Relaxed structures from a DFT study of atomic Ta adsorbed on Al-terminated Al3Ta(110) precovered with 8.6 C per nm²

They can include metastable forms and reference structures, such as a clean host or a free molecule. Learned potentials proposed many of the starting structures, and made any amorphous part.

A slab (Al66C12Ta19), relaxed in rev-vdW-DF2 with the first 48 atoms held:
97
Lattice="10.8783 0 0 -2.7196 12.8247 0 0 0 22.5" pbc="T T F"
Al 1.36 2.138 6
Al 4.079 2.138 6
Al 6.799 2.138 6
Al 9.518 2.138 6
Al -1.36 6.412 6
Al 1.36 6.412 6
Al 4.079 6.412 6
Al 6.799 6.412 6
Al -1.36 10.687 6
Al 1.36 10.687 6
Al 4.079 10.687 6
Al 6.799 10.687 6
Al 0 0 7.36
Ta 2.72 0 7.36
Al 5.439 0 7.36
Ta 8.159 0 7.36
Ta 0 4.275 7.36
Al 2.72 4.275 7.36
Ta 5.439 4.275 7.36
Al 8.159 4.275 7.36
Al 0 8.55 7.36
Ta 2.72 8.55 7.36
Al 5.439 8.55 7.36
Ta 8.159 8.55 7.36
Al 1.36 2.138 8.72
Al 4.079 2.138 8.72
Al 6.799 2.138 8.72
Al 9.518 2.138 8.72
Al -1.36 6.412 8.72
Al 1.36 6.412 8.72
Al 4.079 6.412 8.72
Al 6.799 6.412 8.72
Al -1.36 10.687 8.72
Al 1.36 10.687 8.72
Al 4.079 10.687 8.72
Al 6.799 10.687 8.72
Ta 0 0 10.079
Al 2.72 0 10.079
Ta 5.439 0 10.079
Al 8.159 0 10.079
Al 0 4.275 10.079
Ta 2.72 4.275 10.079
Al 5.439 4.275 10.079
Ta 8.159 4.275 10.079
Ta 0 8.55 10.079
Al 2.72 8.55 10.079
Ta 5.439 8.55 10.079
Al 8.159 8.55 10.079
Al 1.331 2.128 11.335
Al 4.008 2.105 11.286
Al 6.764 2.127 11.251
Al 9.477 2.123 11.262
Al -1.426 10.662 11.361
Al -1.329 6.403 11.471
Al 6.834 6.357 11.507
Al 4.085 6.464 11.518
Al 1.358 10.728 11.493
Al 4.05 10.761 11.472
Al 1.435 6.384 11.562
Al 6.798 10.773 11.587
Ta 8.103 0.294 12.788
Al 8.146 3.794 12.834
Ta 5.48 4.064 12.834
Ta 0.03 4.19 12.823
Ta 8.186 8.466 12.757
Al 0.002 8.652 12.763
Al 5.401 8.711 12.813
Ta -0.081 12.811 12.773
Ta 2.7 8.64 12.861
Al -0.065 0.501 12.952
Al 5.404 0.5 12.979
Al 2.671 3.522 13.22
C 6.69 2.237 13.337
C 6.984 5.385 13.432
C 1.145 2.241 13.479
C 1.613 5.261 13.531
C 0.745 10.419 13.548
C -1.135 7.113 13.572
C 4.253 7.218 13.555
Al -1.311 10.46 14.044
Al 4.307 10.884 14.161
C -1.566 12.378 14.319
Al 3.346 5.726 14.414
Al 0.736 6.824 14.389
C 9.36 3.848 14.491
C 4.18 3.928 14.465
Al 8.675 5.744 14.49
Al 6.063 6.817 14.457
C 4.035 0.611 14.608
C 9.3 0.848 14.595
Al 6.847 9.989 14.617
Al 1.806 11.485 14.803
Al -0.244 2.409 15.008
Al 2.143 1.174 15.14
Al 5.169 2.276 15.079
Al 7.872 2.289 15.051
Ta 7.721 12.384 15.52

A slab (Al66C12Ta19), relaxed in rev-vdW-DF2 with the first 48 atoms held:
97
Lattice="10.8783 0 0 -2.7196 12.8247 0 0 0 22.5" pbc="T T F"
Al 1.36 2.138 6
Al 4.079 2.138 6
Al 6.799 2.138 6
Al 9.518 2.138 6
Al -1.36 6.412 6
Al 1.36 6.412 6
Al 4.079 6.412 6
Al 6.799 6.412 6
Al -1.36 10.687 6
Al 1.36 10.687 6
Al 4.079 10.687 6
Al 6.799 10.687 6
Al 0 0 7.36
Ta 2.72 0 7.36
Al 5.439 0 7.36
Ta 8.159 0 7.36
Ta 0 4.275 7.36
Al 2.72 4.275 7.36
Ta 5.439 4.275 7.36
Al 8.159 4.275 7.36
Al 0 8.55 7.36
Ta 2.72 8.55 7.36
Al 5.439 8.55 7.36
Ta 8.159 8.55 7.36
Al 1.36 2.138 8.72
Al 4.079 2.138 8.72
Al 6.799 2.138 8.72
Al 9.518 2.138 8.72
Al -1.36 6.412 8.72
Al 1.36 6.412 8.72
Al 4.079 6.412 8.72
Al 6.799 6.412 8.72
Al -1.36 10.687 8.72
Al 1.36 10.687 8.72
Al 4.079 10.687 8.72
Al 6.799 10.687 8.72
Ta 0 0 10.079
Al 2.72 0 10.079
Ta 5.439 0 10.079
Al 8.159 0 10.079
Al 0 4.275 10.079
Ta 2.72 4.275 10.079
Al 5.439 4.275 10.079
Ta 8.159 4.275 10.079
Ta 0 8.55 10.079
Al 2.72 8.55 10.079
Ta 5.439 8.55 10.079
Al 8.159 8.55 10.079
Al 4.116 2.159 11.226
Al 6.767 2.094 11.296
Al 9.499 2.078 11.293
Al 1.237 2.164 11.256
Al 4.072 10.702 11.411
Al 1.398 6.336 11.532
Al 6.86 6.335 11.547
Al -1.349 6.437 11.528
Al 4.105 6.364 11.483
Al 6.803 10.728 11.467
Al 1.379 10.77 11.559
Al -1.435 10.767 11.672
Ta 2.645 0.477 12.726
Ta 2.727 8.455 12.722
Ta 8.119 0.165 12.849
Al 2.696 3.759 12.848
Ta 0.038 4.144 12.807
Ta 8.057 8.493 12.828
Al 5.356 8.693 12.825
Al 8.142 3.716 12.857
Ta 5.472 4.069 12.853
Al -0.064 8.708 12.88
Al -0.014 0.147 13.023
Al 5.386 0.358 13.111
C 1.298 2.243 13.336
C 6.702 2.151 13.386
C 4.287 7.086 13.536
C 1.547 10.003 13.545
C 7.016 5.225 13.571
C 1.58 5.338 13.561
C -1.147 7.108 13.617
C -1.187 11.836 13.668
Al 6.533 10.658 14.164
Al 3.692 10.761 14.212
C 9.445 0.789 14.306
Al 6.153 6.819 14.32
C 9.463 3.719 14.452
C 4.029 3.767 14.463
Al 8.765 5.634 14.466
Al 3.343 5.67 14.495
Al 0.689 6.803 14.488
C 4.023 0.743 14.613
Ta 0.711 11.493 14.639
Al -1.748 10.258 14.713
Al -0.06 2.227 14.923
Al 2.647 2.205 15.034
Al 8.059 2.171 15.015
Al 5.375 2.26 15.045
Al 1.773 9.101 15.467

A slab (Al66C12Ta19), relaxed in rev-vdW-DF2 with the first 48 atoms held:
97
Lattice="10.8783 0 0 -2.7196 12.8247 0 0 0 22.5" pbc="T T F"
Al 1.36 2.138 6
Al 4.079 2.138 6
Al 6.799 2.138 6
Al 9.518 2.138 6
Al -1.36 6.412 6
Al 1.36 6.412 6
Al 4.079 6.412 6
Al 6.799 6.412 6
Al -1.36 10.687 6
Al 1.36 10.687 6
Al 4.079 10.687 6
Al 6.799 10.687 6
Al 0 0 7.36
Ta 2.72 0 7.36
Al 5.439 0 7.36
Ta 8.159 0 7.36
Ta 0 4.275 7.36
Al 2.72 4.275 7.36
Ta 5.439 4.275 7.36
Al 8.159 4.275 7.36
Al 0 8.55 7.36
Ta 2.72 8.55 7.36
Al 5.439 8.55 7.36
Ta 8.159 8.55 7.36
Al 1.36 2.138 8.72
Al 4.079 2.138 8.72
Al 6.799 2.138 8.72
Al 9.518 2.138 8.72
Al -1.36 6.412 8.72
Al 1.36 6.412 8.72
Al 4.079 6.412 8.72
Al 6.799 6.412 8.72
Al -1.36 10.687 8.72
Al 1.36 10.687 8.72
Al 4.079 10.687 8.72
Al 6.799 10.687 8.72
Ta 0 0 10.079
Al 2.72 0 10.079
Ta 5.439 0 10.079
Al 8.159 0 10.079
Al 0 4.275 10.079
Ta 2.72 4.275 10.079
Al 5.439 4.275 10.079
Ta 8.159 4.275 10.079
Ta 0 8.55 10.079
Al 2.72 8.55 10.079
Ta 5.439 8.55 10.079
Al 8.159 8.55 10.079
Al 6.695 2.148 11.269
Al 9.462 2.08 11.251
Al 1.292 2.158 11.306
Al 3.958 2.176 11.336
Al 1.468 6.379 11.365
Al 6.899 6.405 11.353
Al -1.34 10.707 11.396
Al 4.097 10.7 11.375
Al 6.82 10.733 11.531
Al -1.256 6.386 11.598
Al 4.192 6.366 11.596
Al 1.374 10.777 11.585
Ta 7.851 0.212 12.624
Ta 2.362 0.165 12.819
Al 8.221 3.81 12.791
Ta 2.726 8.512 12.782
Ta 8.173 8.503 12.771
Al 5.137 0.494 12.914
Al 10.564 0.312 12.959
Ta 0.162 4.009 13.012
Ta 5.536 3.957 13.031
Al -0.051 8.939 13.067
Al 5.409 8.92 13.085
C 1.016 1.949 13.398
C 6.744 2.082 13.374
Al 2.656 3.125 13.703
C -1.129 7.133 13.681
C 4.28 7.168 13.693
C 1.639 10.045 13.706
C 7.108 10.031 13.766
Al 6.216 6.637 13.894
Al 0.815 6.68 13.935
C 1.602 4.919 14.094
Al -1.822 10.81 14.062
Al 3.617 10.814 14.092
C 7.058 4.939 14.262
C 9.164 0.446 14.469
C 9.473 3.677 14.45
Al 3.418 5.584 14.454
C 4.287 3.828 14.607
Al 8.898 5.606 14.568
Al 6.115 11.358 14.801
Al 1.281 11.708 14.823
C -0.624 12.149 14.832
Ta 6.888 0.524 15.005
Al 10.339 1.983 15.022
Al 7.53 3.165 15.202
Al 4.511 2.023 15.453
Al 1.881 1.133 15.58

A slab (Al66C12Ta19), relaxed in rev-vdW-DF2 with the first 48 atoms held:
97
Lattice="10.8783 0 0 -2.7196 12.8247 0 0 0 22.5" pbc="T T F"
Al 1.36 2.138 6
Al 4.079 2.138 6
Al 6.799 2.138 6
Al 9.518 2.138 6
Al -1.36 6.412 6
Al 1.36 6.412 6
Al 4.079 6.412 6
Al 6.799 6.412 6
Al -1.36 10.687 6
Al 1.36 10.687 6
Al 4.079 10.687 6
Al 6.799 10.687 6
Al 0 0 7.36
Ta 2.72 0 7.36
Al 5.439 0 7.36
Ta 8.159 0 7.36
Ta 0 4.275 7.36
Al 2.72 4.275 7.36
Ta 5.439 4.275 7.36
Al 8.159 4.275 7.36
Al 0 8.55 7.36
Ta 2.72 8.55 7.36
Al 5.439 8.55 7.36
Ta 8.159 8.55 7.36
Al 1.36 2.138 8.72
Al 4.079 2.138 8.72
Al 6.799 2.138 8.72
Al 9.518 2.138 8.72
Al -1.36 6.412 8.72
Al 1.36 6.412 8.72
Al 4.079 6.412 8.72
Al 6.799 6.412 8.72
Al -1.36 10.687 8.72
Al 1.36 10.687 8.72
Al 4.079 10.687 8.72
Al 6.799 10.687 8.72
Ta 0 0 10.079
Al 2.72 0 10.079
Ta 5.439 0 10.079
Al 8.159 0 10.079
Al 0 4.275 10.079
Ta 2.72 4.275 10.079
Al 5.439 4.275 10.079
Ta 8.159 4.275 10.079
Ta 0 8.55 10.079
Al 2.72 8.55 10.079
Ta 5.439 8.55 10.079
Al 8.159 8.55 10.079
Al 1.359 2.142 11.303
Al 4.022 2.103 11.291
Al 6.758 2.131 11.293
Al 9.456 2.171 11.251
Al -1.437 10.671 11.343
Al 6.838 6.328 11.519
Al -1.318 6.421 11.452
Al 1.413 6.388 11.518
Al 1.348 10.704 11.548
Al 4.118 6.544 11.594
Al 4.025 10.793 11.619
Al 6.785 10.78 11.576
Al -0.058 0.492 12.732
Ta 8.168 8.471 12.741
Al 0.027 8.685 12.733
Ta 2.571 0.004 12.766
Ta 8.165 0.289 12.799
Al 5.305 8.784 12.79
Ta 5.508 4.089 12.879
Ta 0.085 4.159 12.853
Al 5.388 0.455 12.995
Al 8.108 3.607 13.101
Al 2.699 3.587 13.152
C 6.623 2.196 13.447
C 1.617 5.387 13.415
C 1.153 2.317 13.462
C 6.976 5.424 13.524
C -1.14 7.228 13.554
C 0.611 10.428 13.598
C 4.192 7.355 13.658
Ta 2.668 9.151 13.823
Al -1.444 10.527 14.001
C -1.801 12.432 14.246
C 9.546 4.045 14.379
Al 3.316 5.802 14.372
Al 8.711 5.822 14.438
Al 0.683 6.842 14.424
Al 4.668 11.073 14.43
C 4.143 3.987 14.454
Al 6.046 6.933 14.459
C 3.907 0.564 14.572
Al 6.934 9.63 14.823
Al 10.28 2.295 14.877
Al 1.575 11.485 14.973
Ta 7.131 12.48 14.996
Al 1.935 1.17 15.094
Al 4.956 2.249 15.066
Al 7.459 1.343 15.296
C 3.08 10.319 15.297

A slab (Al66C12Ta19), relaxed in rev-vdW-DF2 with the first 48 atoms held:
97
Lattice="10.8783 0 0 -2.7196 12.8247 0 0 0 22.5" pbc="T T F"
Al 1.36 2.138 6
Al 4.079 2.138 6
Al 6.799 2.138 6
Al 9.518 2.138 6
Al -1.36 6.412 6
Al 1.36 6.412 6
Al 4.079 6.412 6
Al 6.799 6.412 6
Al -1.36 10.687 6
Al 1.36 10.687 6
Al 4.079 10.687 6
Al 6.799 10.687 6
Al 0 0 7.36
Ta 2.72 0 7.36
Al 5.439 0 7.36
Ta 8.159 0 7.36
Ta 0 4.275 7.36
Al 2.72 4.275 7.36
Ta 5.439 4.275 7.36
Al 8.159 4.275 7.36
Al 0 8.55 7.36
Ta 2.72 8.55 7.36
Al 5.439 8.55 7.36
Ta 8.159 8.55 7.36
Al 1.36 2.138 8.72
Al 4.079 2.138 8.72
Al 6.799 2.138 8.72
Al 9.518 2.138 8.72
Al -1.36 6.412 8.72
Al 1.36 6.412 8.72
Al 4.079 6.412 8.72
Al 6.799 6.412 8.72
Al -1.36 10.687 8.72
Al 1.36 10.687 8.72
Al 4.079 10.687 8.72
Al 6.799 10.687 8.72
Ta 0 0 10.079
Al 2.72 0 10.079
Ta 5.439 0 10.079
Al 8.159 0 10.079
Al 0 4.275 10.079
Ta 2.72 4.275 10.079
Al 5.439 4.275 10.079
Ta 8.159 4.275 10.079
Ta 0 8.55 10.079
Al 2.72 8.55 10.079
Ta 5.439 8.55 10.079
Al 8.159 8.55 10.079
Al 4.011 2.095 11.278
Al 6.748 2.128 11.27
Al 1.342 2.154 11.335
Al 9.453 2.187 11.259
Al -1.465 10.643 11.3
Al 1.406 10.699 11.295
Al 6.81 6.289 11.483
Al 1.389 6.403 11.532
Al -1.361 6.459 11.451
Al 4.05 6.479 11.533
Al 4.08 10.796 11.55
Al 6.797 10.793 11.61
Ta 8.195 0.299 12.759
Al 0.015 0.523 12.772
Ta 5.423 4.016 12.815
Ta 2.491 8.74 12.835
Al 5.425 0.468 12.926
Ta -0.063 4.246 12.876
Ta 8.027 8.451 12.855
Al -0.167 8.908 12.857
Ta 0 12.373 12.933
Al 8.034 3.589 13.095
Al 5.222 8.824 13.078
Al 2.593 3.637 13.156
C 1.128 10.516 13.326
C 6.605 2.162 13.44
C 0.965 2.436 13.429
C 1.529 5.372 13.444
C 6.893 5.354 13.433
C -1.19 7.184 13.498
C 4.056 7.237 13.504
Al -2.061 10.575 14.094
C -1.713 12.436 14.245
Al 0.669 6.944 14.287
C 3.873 0.63 14.427
C 4.087 3.98 14.436
C 9.425 4.079 14.412
Al 8.589 5.837 14.373
Al 5.739 6.614 14.391
C 6.713 8.291 14.43
Al 4.441 11.217 14.413
Al 3.175 5.78 14.46
Al 10.167 2.315 14.804
Al 1.903 1.27 14.911
Al 1.889 11.558 14.878
Al 4.931 2.247 15.032
Ta 7.01 12.52 14.981
Al 7.427 1.304 15.312
Al 6.6 9.916 15.465

A slab (Al66C12Ta18), relaxed in rev-vdW-DF2 with the first 48 atoms held:
96
Lattice="10.8783 0 0 -2.7196 12.8247 0 0 0 22.5" pbc="T T F"
Al 1.36 2.138 6
Al 4.079 2.138 6
Al 6.799 2.138 6
Al 9.518 2.138 6
Al -1.36 6.412 6
Al 1.36 6.412 6
Al 4.079 6.412 6
Al 6.799 6.412 6
Al -1.36 10.687 6
Al 1.36 10.687 6
Al 4.079 10.687 6
Al 6.799 10.687 6
Al 0 0 7.36
Ta 2.72 0 7.36
Al 5.439 0 7.36
Ta 8.159 0 7.36
Ta 0 4.275 7.36
Al 2.72 4.275 7.36
Ta 5.439 4.275 7.36
Al 8.159 4.275 7.36
Al 0 8.55 7.36
Ta 2.72 8.55 7.36
Al 5.439 8.55 7.36
Ta 8.159 8.55 7.36
Al 1.36 2.138 8.72
Al 4.079 2.138 8.72
Al 6.799 2.138 8.72
Al 9.518 2.138 8.72
Al -1.36 6.412 8.72
Al 1.36 6.412 8.72
Al 4.079 6.412 8.72
Al 6.799 6.412 8.72
Al -1.36 10.687 8.72
Al 1.36 10.687 8.72
Al 4.079 10.687 8.72
Al 6.799 10.687 8.72
Ta 0 0 10.079
Al 2.72 0 10.079
Ta 5.439 0 10.079
Al 8.159 0 10.079
Al 0 4.275 10.079
Ta 2.72 4.275 10.079
Al 5.439 4.275 10.079
Ta 8.159 4.275 10.079
Ta 0 8.55 10.079
Al 2.72 8.55 10.079
Ta 5.439 8.55 10.079
Al 8.159 8.55 10.079
Al 1.244 2.133 11.306
Al 4.1 2.129 11.257
Al 6.715 2.105 11.299
Al 9.488 2.092 11.31
Al -1.343 6.355 11.421
Al 1.377 10.737 11.389
Al 6.829 6.316 11.486
Al 4.092 6.439 11.521
Al 6.805 10.689 11.499
Al 4.097 10.751 11.51
Al 1.411 6.386 11.58
Al -1.441 10.738 11.698
Ta 8.172 8.314 12.732
Al 8.139 3.858 12.825
Ta 0.006 4.237 12.802
Al -0.029 8.589 12.816
Al 5.458 8.643 12.77
Ta 7.96 0.292 12.883
Ta 2.667 0.362 12.925
Al 2.666 3.758 12.866
Ta 5.486 4.108 12.855
Ta 2.761 8.741 12.944
Al 10.743 0.052 13.005
C 6.771 2.337 13.31
C 1.372 2.163 13.369
C 6.994 5.45 13.524
C -1.115 6.952 13.475
C 4.246 7.162 13.546
C 1.58 5.351 13.571
C -1.303 11.77 13.567
Al 2.557 12.172 13.796
C 9.376 0.836 14.232
Al 4.617 10.652 14.335
C 4.005 0.763 14.421
C 4.044 3.773 14.431
C 9.455 3.773 14.432
Al 3.336 5.684 14.442
Al 6.041 6.851 14.534
C 2.666 10.225 14.461
Al 8.744 5.672 14.553
Al 0.617 6.782 14.561
Al -1.547 10.146 14.569
Al -0.086 2.238 14.846
Al 5.388 2.161 14.828
Al 8.036 2.268 14.993
Al 6.833 9.358 14.971
Al 2.647 2.203 15.076
Al 1.01 9.461 15.132
